First-principles data

TaIrAu in Pnma; r²SCAN; density: 19.51 g/cm³; energy above competing phases: 57 meV/atom; cohesive energy: 6.55 eV/atom; states at Fermi level: 0.26 per eV per atom
NaBi7Cu7RuO8Se8 in Pm; r²SCAN; density: 8.14 g/cm³; energy above competing phases: 32 meV/atom; cohesive energy: 3.66 eV/atom
ScBe2 in Fd-3m; r²SCAN; density: 2.71 g/cm³; energy above competing phases: 67 meV/atom; cohesive energy: 3.97 eV/atom; states at Fermi level: 0.39 per eV per atom
PaPt3 in Pm-3m; r²SCAN; density: 18.74 g/cm³; energy above competing phases: 175 meV/atom; cohesive energy: 6.73 eV/atom; states at Fermi level: 1.45 per eV per atom
PbCu2O2 in C2/c; GGA-PBEsol; density: 8.34 g/cm³; energy above competing phases: 2 meV/atom
TiSi2O6 in Pbcn; r²SCAN; density: 3.22 g/cm³; energy above competing phases: 36 meV/atom; cohesive energy: 6.54 eV/atom
PdRhTe3 in P63mc; r²SCAN+rVV10; density: 8.64 g/cm³; cohesive energy: 3.92 eV/atom; states at Fermi level: 0.485 per eV per atom
FePd12Pt3 in Im-3m; r²SCAN; density: 13.38 g/cm³; energy above competing phases: 24 meV/atom; cohesive energy: 4.49 eV/atom; states at Fermi level: 1.21 per eV per atom
Zr2WRe3 in R-3; r²SCAN; density: 14.50 g/cm³; energy above competing phases: 0 meV/atom; cohesive energy: 7.35 eV/atom; states at Fermi level: 0.84 per eV per atom
NdVO3 in Pnma; r²SCAN; density: 6.84 g/cm³ [measured: density 6.868 g/cm³ (perovskite, from unit-cell volume)]
Si3Se2S4 in Ibam; r²SCAN+rVV10; density: 2.68 g/cm³; energy above competing phases: 17 meV/atom; cohesive energy: 4.21 eV/atom
K4MgO3 in P-1; r²SCAN+rVV10; density: 2.73 g/cm³; cohesive energy: 3.40 eV/atom